rev-vdW-DF2 run on HCHO adsorbed on Mo(110) precovered with 2.7 CH2CHCH2 per nm², 1.12 nm² cell finished: net Bader charge on the adsorbate = -1.02 e, work function change on adsorption = -0.07 eV, highest harmonic wavenumber of the adsorbate = 2929 cm-1
rev-vdW-DF2 run on HCO adsorbed on Ru(10-15) precovered with 1.2 dmbd per nm², 1.69 nm² cell, dmbd: 2,3-dimethylbutadiene finished: net Bader charge on the adsorbate = -0.85 e, work function change on adsorption = 0.00 eV, highest harmonic wavenumber of the adsorbate = 1931 cm-1